First-principles data

Crystal & System & Theory & Remark & Only stable charge state within the gap of amorphous In3GaZn2O8 [e] \\
\hline
regular O atom (as a self-trapping site) near the interface of amorphous HfO2 on amorphous In3GaZn2O8 & 4.3 Å into the amorphous In3GaZn2O8 from interface 2, at a site bonded to 3 In & HSE06 & one site in one model; shallow levels aren't counted & 0.00 \\